formula; symmetry; case; functional; remark; result
InAgZr6; Pm-3, No. 200; neutral V_Zr, 32-atom host supercell; HSE; -; density of states within about 0.4 eV of the Fermi energy 0.819 states/eV per atom
Bi2ZnPd9; P4/mmm, No. 123; neutral Zn_Pd (site 4 of 4), 24-atom host supercell; HSE; -; density of states within about 0.4 eV of the Fermi energy 0.269 states/eV per atom
ScCo6Ge4Si2; P6/mmm; (10-11) surface, 11.2 Å film; GGA-PBEsol; -; density of states within about 0.2 eV of the Fermi energy 0.677 states/eV per atom
Au2NiLa; Cmcm, No. 63; (001) face, 15.0 Å thick; r²SCAN+rVV10; -; density of states within about 0.2 eV of the Fermi energy 0.456 states/eV per atom
In4GaB2As7; Imm2; neutral In vacancy (site 1 of 2), 28-atom cell, from the pure elements; SOGGA; doubtful: it includes the strain energy of another functional's geometry; E_f 2.4 eV
AlCuNi2; I4/mmm, No. 139; (100) face, 7.4 Å thick; DFT-LDA; -; computed band-gap energy 0.0 eV
Ga5N4As; R3m, No. 160; neutral V_Ga (site 5 of 5), supercell size: 30 atoms, reference: pure elements; HSE; doubtful: it includes the strain energy of another functional's geometry; E_f 4.2 eV
Pt3PdTe5Se3; R3, No. 146; -; PBEsol+DMFT; -; "maximum long-time d-shell magnetic moment in the paramagnetic phase 0.037 μ_B; largest unscreened (instantaneous) d-shell local moment 0.804 μ_B; ratio of the quasiparticle effective mass to the band mass 1.006"
Ni2TaHf3; Fmm2, No. 42; (110) face, 8.8 Å thick; BEEF-vdW; -; density of states within about 0.2 eV of the Fermi energy 1.048 states/eV per atom
Y2Se3; C2/m, No. 12; neutral V_Se (site 2 of 2), 30-atom host supercell; HSE; doubtful: the moment doesn't fit the electron count, so bands are partly filled on this k-mesh; "computed widest DOS gap near the Fermi level EF 1.134 eV; computed E_gap (HOMO-LUMO) 0.000 eV; total spin magnetic moment of the cell 0.500 μ_B; largest on-site spin moment 0.049 μ_B"
Sn2Ge4Te3S3; Pm, No. 6; -; MACE-MPA-0 (machine-learned potential); doubtful: it relaxed to a cell whose proportions differ from the given one's by over 8%; volume 28 Å^3/atom
ordered Mg0.2Zn0.8Se0.8Te0.2; Cm, No. 8; neutral V_Se (site 4 of 4), 30-atom host supercell; r²SCAN; -; "mean radial displacement of the defect's first coordination shell (positive outward) -0.185 Å; maximum host-atom displacement 0.808 Å"
Ni6Pt2LaCaB2; P6/mmm, No. 191; neutral B_Pt, supercell size: 36 atoms, reference: pure elements; SevenNet-l3i5 (machine-learned potential); -; E_f 1.7 eV
MgPt3O8; R-3m; sheet, 1 layer; DFT-LDA; -; computed band-gap energy 0.0 eV
Sb2AsS2; C2/m, No. 12; In_Sb (3-fold site), 1/12 substitution; GW (G0W0@r²SCAN); -; "computed widest DOS gap near the Fermi level EF 1.000 eV; computed E_gap (HOMO-LUMO) 1.000 eV"
Sn7In6; R-3m, No. 166; (0001) face, 10.1 Å thick; WC; doubtful: it includes the strain energy of another functional's geometry; surface energy 0.5 J m⁻²
ordered Hf0.5Zr0.5W2; F-43m, No. 216; -; r²SCAN+D3(BJ); -; volume 18 Å^3/atom
ZnHg4Cd2Te7; Cm, No. 8; Bi_Te (site 4 of 7), 1/21 substitution; r²SCAN; doubtful: two programs disagree under PBEsol; unit cell dimension c 26.49 Å
K2RbH2F; I4/mmm, No. 139; (110) face, 8.4 Å thick; DFT-LDA; doubtful; computed band-gap energy 3.6 eV
La2Se3S; Imm2; -; r²SCAN; -; E_form -2.0 eV per atom
ZnRh2Hf; P4/mmm, No. 123; -; r²SCAN; -; "lattice parameter a 4.203 Å; unit cell dimension c 3.399 Å"
ordered InSe0.5S0.5; P2/m, No. 10; -; r²SCAN; -; computed band-gap energy 0.9 eV
Y5La3S8; R-3m, No. 166; P_S (next to 2 La and 4 Y), 1/16 substitution; HSE; -; density of states within about 0.4 eV of the Fermi energy 0.391 states/eV per atom
Ir2Co8NiPt; C2; -; r²SCAN; doubtful: it includes the strain energy of another functional's geometry; E_form 0.0 eV per atom